Simulation summary

Formula; System; Method; Remark; Log10 of the net rate per site in s⁻¹, ignoring competing reactions (150 °C); Log10 of the net rate per site in s⁻¹, ignoring competing reactions (250 °C); Log10 of the net rate per site in s⁻¹, ignoring competing reactions (350 °C)
a-HfO2 (6.7 OH/nm²); "reaction O-H* + Hf(NMe2)4 → O-Hf(NMe2)3* + HNMe2 (Hf(NMe2)4 = tetrakis(dimethylamido)hafnium) at a full inhibitor layer of trimethoxy(propyl)silane (bound by Si(nPr)(OMe)3 + H* → SiC5H13O2* + CH4O; 2.5 per nm²), 1.19 nm² cell, gas at 10 Pa"; transition-state theory on r²SCAN+rVV10; "not checked against measurements; an unconfirmed saddle; one patch of a glass that a learned potential made; with estimated vibrations"; -27.0; -22.9; -20.1